DFT results

| compound | case | method | remark | result |
|---|---|---|---|---|
| P-site-doped InP (F-43m) with 7.3×10²⁰ S atoms per cm³ (3.7% of that sublattice) | periodic impurity array (q = 0), undoped r2SCAN+rVV10 latt. params., w/o SOC | LAK on r2SCAN geometries | not checked against measurements | E_F relative to the CB edge (undoped host, rigid bands, equal number of added electrons) 0.840 eV; D(E_F) for rigid bands of the pure host at matched electron density 5.9e+21 per eV per cm³ |
| P-site-doped InP (F-43m) with 6.1×10²⁰ Te atoms per cm³ (3.12% of that sublattice) | periodic impurity array (q = 0), undoped r2SCAN+rVV10 latt. params., w/o SOC | r2SCAN meta-GGA | not checked against measurements; the sampled k-points may miss some valleys | E_F − E_CBM 0.911 eV |
| Si-site-doped SiGe (F-43m) with 8.7×10²⁰ P atoms per cm³ (3.7% of that sublattice) | non-SOC calculation, ordered alloy host at its undoped r2SCAN lattice constants, periodic neutral impurity array | HSE06 on r2SCAN geometries | not checked against measurements | E_F relative to the CB edge (undoped host, rigid bands, equal number of added electrons) 0.269 eV; D(E_F) for rigid bands of the pure host at matched electron density 5.2e+21 per eV per cm³ |
| Ge-site-doped SiGe (F-43m) with 8.7×10²⁰ Bi atoms per cm³ (3.7% of that sublattice) | non-SOC calculation, ordered alloy host at its undoped r2SCAN lattice constants, periodic neutral impurity array | HSE06 on r2SCAN geometries | not checked against measurements | E_F relative to the CB edge (undoped host, rigid bands, equal number of added electrons) 0.269 eV; D(E_F) for rigid bands of the pure host at matched electron density 5.2e+21 per eV per cm³ |
| 3C-SiC (space group F-43m) with 1.56% of the Si atoms replaced by Bi (7.6×10²⁰ cm⁻³) | periodic charge-neutral doping, pristine r2SCAN lattice constants, SOC not included | TASK on r2SCAN geometries | not checked against measurements | E_F relative to the CB edge (undoped host, rigid bands, equal number of added electrons) 0.450 eV; D(E_F) for rigid bands of the pure host at matched electron density 2.7e+21 per eV per cm³ |
| rhombohedral (R3m) InGaZnO4 in which 6.25% of the Zn is replaced by Sb ([Sb] = 7.7×10²⁰ cm⁻³) | Ga and Zn on separate crystal planes, periodically arranged neutral dopants, cell fixed to the undoped r2SCAN one, site point group m, spin-orbit interaction omitted | r2SCAN meta-GGA | not checked against measurements | E_F relative to the CB edge (undoped host, rigid bands, equal number of added electrons) 1.000 eV; D(E_F) for rigid bands of the pure host at matched electron density 1.5e+21 per eV per cm³ |
| β-Ga2O3:Cl (C2/m) with [Cl] = 1.6×10²¹ cm⁻³ (2.78% of the O sites) | periodically repeated neutral dopants, site with 3 Ga neighbors (1 tetrahedrally coordinated), r2SCAN lattice constants of the pristine host, site symmetry m, no SOC | LAK on r2SCAN geometries | not checked against measurements | E_F relative to the CB edge (undoped host, equal number of excess electrons, jellium countercharge) 1.343 eV |
| 1.5×10²¹ cm⁻³ Bi-doped Si3Ge (P-4m2 host, Ge-site dopant fraction 12.5%) | non-SOC calculation, ordered alloy host at its undoped r2SCAN lattice constants, periodic neutral impurity array | HSE06 on r2SCAN geometries | not checked against measurements; the Fermi level is uncertain; the sampled k-points may miss some valleys | E_F − E_CBM 0.758 eV |
| Ge-site-doped SiGe (F-43m) with 7.3×10²⁰ P atoms per cm³ (3.12% of that sublattice) | non-SOC calculation, ordered alloy host at its undoped r2SCAN lattice constants, periodic neutral impurity array | HSE06 on r2SCAN geometries | not checked against measurements | E_F − E_CBM 0.231 eV |
| GaN:Si (P6₃mc) with [Si] = 6.1×10²⁰ cm⁻³ (1.39% of Ga sites) | periodic charge-neutral doping, pristine r2SCAN lattice constants, SOC not included | TASK on r2SCAN geometries | not checked against measurements | E_F − E_CBM 0.939 eV |
| heavily doped Ge (Fd-3m) with As substituting for 1.56% of the host atoms (6.8×10²⁰ cm⁻³) | regularly spaced neutral dopants, constrained to the pristine r2SCAN cell, no SO coupling, CBM assigned to the L point | r2SCAN meta-GGA | not checked against measurements; the sampled k-points may miss some valleys | E_F relative to the CB edge (undoped host, equal number of excess electrons, jellium countercharge) 0.410 eV |
| F-substituted ZnO (P63mc, O-site dopant fraction 2.78%, dopant concentration 1.2×10²¹ cm⁻³) | periodic charge-neutral doping, pristine r2SCAN lattice constants, SOC not included | HSE06 on r2SCAN geometries | not checked against measurements | E_F relative to the CB edge (undoped host, rigid bands, equal number of added electrons) 1.175 eV; D(E_F) for rigid bands of the pure host at matched electron density 1.9e+21 per eV per cm³ |
| GaN:O (P6₃mc) with [O] = 9.2×10²⁰ cm⁻³ (2.08% of N sites) | periodic charge-neutral doping, pristine r2SCAN lattice constants, SOC not included | r2SCAN meta-GGA | not checked against measurements | E_F relative to the CB edge (undoped host, equal number of excess electrons, jellium countercharge) 1.177 eV |
| β-Ga2O3:Cl (C2/m) with [Cl] = 3.2×10²¹ cm⁻³ (5.56% of the O sites) | periodic array of neutral dopants, site beside 3 Ga (1 of them tetrahedral), at the undoped r2SCAN lattice, no spin-orbit coupling | TASK on r2SCAN geometries | not checked against measurements | E_F relative to the CB edge (undoped host, rigid bands, equal number of added electrons) 1.813 eV; D(E_F) for rigid bands of the pure host at matched electron density 3.6e+21 per eV per cm³ |
| 1.5×10²¹ cm⁻³ Te-doped Si3Ge (P-4m2 host, Ge-site dopant fraction 12.5%) | non-SOC calculation, ordered alloy host at its undoped r2SCAN lattice constants, periodic neutral impurity array | TASK on r2SCAN geometries | not checked against measurements; the Fermi level is uncertain; the sampled k-points may miss some valleys | E_F − E_CBM 1.003 eV |
| 2H-MoS2:Re (P63/mmc, 12.5% Mo-site substitution, [Re] = 2.3×10²¹ cm⁻³) | bulk layered material, ordered neutral dopants, lattice constants fixed at pristine r2SCAN+rVV10 values, SOC neglected | LAK on r2SCAN+rVV10 geometries | not checked against measurements; the sampled k-points may miss some valleys | E_F relative to the CB edge (undoped host, equal number of excess electrons, jellium countercharge) 0.183 eV |